Calculated properties

crystal, space group, functional, net spin moment [μB/atom]
Ni3In, Pm-3m, MS2, 0.27
MnNi2InN, "P4/mmm, #123", HSE06, 0.66